Computed values

the reaction Ru(CH2CHCHCH2)(PhEt)* → Ru(CH2CHCHCH2)* + PhEt* on Ru(0001) precovered with 5.0 O per nm², 1.59 nm² cell, PhEt: ethylbenzene; rev-vdW-DF2 (remark: this method missed its lab check on clean surfaces' barriers); saddle-point energy with respect to the gaseous reactant: -2.49 eV; ΔΔE_TS (covered − clean, each vs. gas phase): 0.78 eV
the reaction IrCl(CO)3* → IrCl(CO)2* + CO* on Ir(111) precovered with 7.8 Si per nm², 1.03 nm² cell; RPBE//rev-vdW-DF2 (remark: the barrier may be far too high, as the path may not begin at the reactant's lowest pose; only an estimate, as no saddle converged); saddle-point energy with respect to the gaseous reactant: -0.30 eV; ΔΔE_TS (covered − clean, each vs. gas phase): 1.23 eV